First-principles data

Formula  Space group  Method  ΔH_mix relative to Sr2NH (Fd-3m) and Ca2NH (Fd-3m) [meV/atom]
orthorhombic SrCaNH  Imma  vdW-DF3-opt2  21.62